| formula | symmetry | functional | formation energy [eV per atom] |
|---|---|---|---|
| CoPd2In2 | P3m1 | PET-OMat-S (machine-learned potential) | -0.12 |
| Ca2PN3 | Cmc2_1 | PET-MAD-S 1.6+D3(BJ) (machine-learned potential) | -1.35 |